Simulation summary

Crystal; Space group; Case; Theory; Remark; Total magnetic moment per atom [μ_B/atom]
tetragonal Co3Pt2Cu3; P4mm; (001) plane strained biaxially by -1%; DFT-LDA; -; 0.68
cubic AuInCr4S8; F-43m; magnetic ordering: ferromagnetic; PBE+rVV10L; -; 0.85
hexagonal manganese sulfide (MnS); P63/mmc; -; DFT (PBE); not the ground state; 1.11
tetragonal Rb2KMnF6; I4/mmm; -; PBE+U; -; 0.40